DFT results

Formula; Symmetry; Case; Functional; Remark; Result
Al₅BN₆; R3; (0001) plane strained biaxially by +0.5%; DFT-PBE; -; computed bandgap 4.3 eV
HfTaSi₂; P4/mmm; -; DFT-PBEsol; -; frequency of the lowest Γ-point optical mode (negative values denote imaginary frequencies) 61.58 cm-1
ordered Mg₀.₅Zn₀.₅O; C2/m; -; PW91; doubtful: it includes the strain energy of another functional's geometry; E − E(Cmmm ordering) -2.494 meV/atom
CoAl₃; Pm-3m; uniaxial ε_[111] = +2.4%, ε_⊥ = 0; DFT-PBEsol; -; "⟨d_NN⟩ 2.661 Å; minimum first-shell distance around Co 2.661 Å; longest Co–X distance (X = first-shell neighbor) 2.703 Å"